{"compound": "CsPd2AlGe", "space_group": "P4/nmm", "method": "r2SCAN+rVV10", "crystal density [g cm⁻³]": 6.55, "formation energy with respect to competing phases [meV per atom]": 95, "cohesive energy Ec [eV atom⁻¹]": 4.03, "electronic density of states at the Fermi level N(EF) [per eV per atom]": 0.56}
{"compound": "Mg3Zn5Pt4O16", "space_group": "Cm", "system": "start: r²SCAN", "method": "GW (G₀W₀@r2SCAN)", "calculated band gap [eV]": 3.1}
{"compound": "RbBa4Nb13O22", "space_group": "I4mm", "method": "r²SCAN", "G [GPa]": 102, "modulus of elasticity in tension [GPa]": 257}
{"compound": "Ta2WN5", "space_group": "C2/m", "method": "r²SCAN", "crystal density [g cm⁻³]": 10.20, "formation energy with respect to competing phases [meV per atom]": 73, "cohesive energy Ec [eV atom⁻¹]": 6.93, "electronic density of states at the Fermi level N(EF) [per eV per atom]": 0.17}